Computed values

[optB88-vdW] WC-type VN (No. 187): mean Fermi speed = 2.470 10⁵ m/s
[r2SCAN meta-GGA] NiSc (Pm-3m), +1.5% biaxial strain in the (001) plane: mean Fermi speed = 6.364 10⁵ m/s, E_strained − E_unstrained = 3.679 meV per atom, ⟨σ∥⟩ (tension positive) = 2.432 GPa
[DFT-LDA] L12 Pd3Ti: mean Fermi speed = 2.599 10⁵ m/s
[RPBE] hcp Mg, P = 1.5 GPa (remark: doubtful): mean Fermi speed = 9.082 10⁵ m/s
[AM05] MoC (No. 225), with the lattice vectors of VC (remark: doubtful): mean Fermi speed = 7.271 10⁵ m/s
[GGA-PBE] Bi2SnPb (No. 156), +1.5% (0001) biaxial strain, out-of-plane dimension fixed (remark: doubtful): mean Fermi speed = 5.503 10⁵ m/s
[DFT-LDA] Tl2SbBi (P4/mmm) (remark: doubtful): mean Fermi speed = 6.098 10⁵ m/s
[r²SCAN+rVV10] SbBN2 (No. 187), with the lattice vectors of AlBN2 (remark: doubtful): mean Fermi speed = 3.260 10⁵ m/s
[GGA-PBEsol] L10 CuNi, uniaxial strain ∥ [110]: +0.5%: mean Fermi speed = 2.822 10⁵ m/s, E_strained − E_unstrained = 0.090 meV per atom, axial stress under uniaxial loading (tensile positive) = 0.530 GPa
[PW91] AlCoMo2 (No. 216), with the lattice vectors of Cr2CoAl: mean Fermi speed = 3.103 10⁵ m/s, largest single-site spin moment (m_max) = 0.000 μ_B
[GGA-PBEsol] L12 AuPd3, (110) in-plane biaxial strain of +1% (remark: doubtful): mean Fermi speed = 2.540 10⁵ m/s
[r2SCAN meta-GGA] Te (No. 51) (remark: doubtful): mean Fermi speed = 11.56 10⁵ m/s